| Formula | Space group | System | Method | Remark | Result |
|---|---|---|---|---|---|
| Cd3 Hg1 Mg1 O5 | P1 | - | DFT (PBEsol) | - | VRH shear modulus G 17.28 GPa; E_VRH 49.16 GPa; highest phonon frequency at q = 0 for the cell used in the calculation 508.1 cm-1; polycrystalline Poisson's ratio ν (Hill average) 0.422; longitudinal sound speed in the polycrystalline material 4.304 km s⁻¹; S-wave velocity of the polycrystalline material 1.580 km s⁻¹ |
| Gd2O3 | R-3c | - | PBEsol+U | - | magnetic moment per atom 2.80 μB/atom |
| Cs1 Ir1 Te2 | R-3m | +2.25% strain applied along the [0001] axis | DFT (PBEsol) | doubtful | static dielectric constant ε_0 16.4 |
| Al2 As3 Ga2 Sb1 | Cmm2 | +3% strain applied along the [010] axis | DFT (PBEsol) | - | volume 24.6 Å^3/atom |